DFT results

With r2SCAN, we obtain for silicon impurity at the Σ5 (210)[001] symmetric tilt boundary in fcc aluminum (GB solute coverage = 1.12 atoms nm⁻²) (remark: this method missed its lab check) an impurity segregation energy at its preferred segregation site, relative to its preferred site in bulk aluminum (negative if bound) of -0.34 eV.